compound, symmetry, system, method, remark, result
monoclinic HfTiO4, P21, -1% uniaxial deformation along [100], DFT-PBE, doubtful, directional harmonic mean hole mass ⟨1/mh*⟩⁻¹ 2.716 mₑ
orthorhombic TaNbRu5Co, Immm, -, MACE-MPA-0 (machine-learned potential), -, atomic volume 14.5 A^3/atom
rhombohedral HfTi3N4, R-3m, -1% uniaxial deformation along [0001], DFT-PBEsol, -, electronic DOS in a window of about ±0.2 eV centered on the Fermi energy 0.371 states/eV per atom; E_strained − E_unstrained 1.251 meV per atom; uniaxial tensile stress (negative in compression) -3.959 GPa
tetragonal Fe4Co3Pt, P4/mmm, "biaxial ε∥ = +1%, (100) plane", PET-OMat-S (machine-learned potential), -, atomic volume 12.2 A^3/atom